Calculated properties

MACE-MPA-0 (machine-learned potential) predicts that BiSbSe3 [C2/m, No. 12] (remark: doubtful: it includes the strain energy of another functional's geometry) has a formation energy per atom of -0.26 eV atom⁻¹.

DFT-PBEsol predicts that In4PN3 [P-43m, No. 215] has a formation energy per atom of 0.07 eV atom⁻¹.

MACE-MPA-0 (machine-learned potential) predicts that GaZnFe6 [P2/m, No. 10] has a formation energy per atom of 0.01 eV atom⁻¹.

vdW-DF-cx predicts that C15 Al2Ca has a formation energy per atom of -0.39 eV atom⁻¹. Experiment gives Al2Ca (Fd-3m) a formation enthalpy of -100 kJ/mol.

PBE+D3(BJ) predicts that HfSSe [P63mc, No. 186] has a formation energy per atom of -1.33 eV atom⁻¹.

PET-OMat-S (machine-learned potential) gives Mg2Pb3S3Se2 [R3m, No. 160] a formation energy per atom of -0.82 eV atom⁻¹.

DFT (LDA) gives Al4Ga3P7 [R3m, No. 160] (14% unlike-species pairs, R3m ordering) (remark: doubtful: it includes the strain energy of another functional's geometry) a formation energy per atom of -0.52 eV atom⁻¹.

DFT-PBE gives PtSnS2Se2 [P3m1, No. 156] (remark: doubtful: it includes the strain energy of another functional's geometry) a formation energy per atom of -0.33 eV atom⁻¹.